The etch step (*O)2SiF(OH) + HF(g) → (*O)2SiF2 + H2O(g) (HF replacing OH) on OH-terminated α-quartz SiO2(0001) (geminal silanols, 9.7 OH/nm²) (1.44 nm² cell) was studied in r2SCAN+rVV10, where its zero-point vibrational energy (ZPVE) correction to the barrier height from the adsorbed state equals -0.06 eV, its ΔZPE (separated reactants → TS) equals 0.02 eV, its zero-point energy term in the adsorption energy of the pre-reaction complex equals 0.08 eV and its ZPE correction to the reaction energy (separated reactants → separated products) equals 0.00 eV.

Within PBE0-D3(BJ)//ωB97X-D3(BJ), the gas-phase ligand exchange Nb((CH3)3CN)(N(CH3)2)3 + SiH2Cl2 → Nb((CH3)3CN)(N(CH3)2)2Cl + SiH2ClN(CH3)2 (remark: not checked against measurements) is found to have an enthalpic barrier at 298 K from infinitely separated reactants along the singlet reaction path of -2.4 kJ mol⁻¹.

La-doped polar orthorhombic Hf0.5Zr0.5O2 (Pca2₁) with La on 12.5% of cation sites and charge-compensating vacancies on 3.12% of O sites ((001) film at +2% biaxial strain, one quasi-random Hf14Zr14La4O62 cell) was studied in HSE06 on r2SCAN+rVV10 geometries (remark: not checked against measurements; the polar phase is strongly distorted), where its calculated band-gap energy (counting any defect levels) equals 5.2 eV.

Within harmonic transition-state theory on r2SCAN+rVV10//rev-vdW-DF2, the decomposition of adsorbed PH to adsorbed atomic H and P on silicon-terminated IrSi(011) (b < a < c axis convention) (remark: the same calculation in rev-vdW-DF2 missed its lab check on barriers) is found to have a log10 k_fwd (s⁻¹) at 200 °C of 9.1, a log10 k_fwd (s⁻¹) at 300 °C of 9.8, a log10 k_fwd (s⁻¹) at 400 °C of 10.3 and a log10 of the reverse rate coefficient in s⁻¹ per surface site at 300 °C, for unit coverages of the reacting species of 8.0.